Zr3Nb3C4 (#5) was studied in PBEsol, where its elastic Debye temperature equals 570.5 K.
Mo2Co3Pt (#187) was studied in r2SCAN, where its density equals 11.73 g/cm³, its mean distance to the nearest neighbour equals 2.622 Å, its lattice constant a equals 2.685 Å, its lattice constant c equals 12.77 Å and its mean distance from the Pt site to its 12 nearest neighbours equals 2.674 Å.
Within SG4, MgPtCuIn (#216) is found to have a density of states within about 0.2 eV of the Fermi level of 0.294 states/eV per atom, a mean Fermi velocity of 11.25 10⁵ m/s, a Drude plasma energy (mean over directions) of 7.782 eV and a resistivity times mean free path, ρλ (mean over directions) of 9.166 10⁻¹⁶ Ω m².
WN2 (#227) ((001)-plane biaxial strain: +3.6%, cell clamped out of plane) was studied in r2SCAN, where its mean distance to the nearest neighbour equals 1.891 Å, its shortest distance from W to its first shell of neighbours equals 1.891 Å and its longest distance from W to its first shell of neighbours equals 1.891 Å.
ScAlN2 (P4/mmm) (at 1.5 GPa) was studied in HSE06, where its change in volume equals -0.626 %.
TiNiC (#189) was studied in HSE06 (remark: doubtful: it includes the strain energy of another functional's geometry), where its energy of formation equals -0.44 eV/atom.
BSiPN4 (#146) was studied in PBEsol, where its hole mass (harmonic mean over directions) equals 1.140 m_e, its shear modulus (Hill average) equals 84.96 GPa, its Young's modulus (Hill average) equals 225.1 GPa, its elastic constant C11 equals 442.8 GPa and its elastic constant C12 equals 123.0 GPa.
Within r2SCAN+rVV10, ordered InP0.2Sb0.8 (#82) is found to have a calculated smallest direct gap of 0.248 eV.
Li3ClBr2 (#44) was studied in LDA, where its volume equals 21.8 Å³/atom.
Within PBEsol, Cu2IrAg (#123) is found to have a density of states within about 0.2 eV of the Fermi level of 0.581 states/eV per atom, an elastic constant C11 of 347.6 GPa, an elastic constant C12 of 56.58 GPa, an elastic constant C13 of 182.8 GPa, an elastic constant C33 of 284.8 GPa and an elastic constant C44 of 110.7 GPa.
Within r2SCAN+rVV10, NbTaCo (Imma) (on the lattice of NbTaV) is found to have a density of states within about 0.2 eV of the Fermi level of 0.797 states/eV per atom, a spin polarisation near the Fermi level of 10.79 % and a largest spin moment on one atom of 1.504 μB.
Within HSEsol, NbCu2 (#139) is found to have a calculated band gap of 0.00 eV.
Au2Ga2TeSe3 (C2) was studied in PET-OMat-S (machine-learned potential), where its volume equals 26.8 Å³/atom.
Within PBEsol, AuNi7 (Fm-3m) is found to have a lowest optical phonon at the zone centre (negative if imaginary) of 104.7 cm⁻¹.
Within r2SCAN, NaCdP (#216) (at the lattice parameters of NaCdAs) is found to have a calculated band gap of 0.26 eV.
Within PET-MAD-S 1.6 (machine-learned potential), TlHF2 (#166) is found to have a lowest optical phonon at the zone centre (negative if imaginary) of 65.79 cm⁻¹.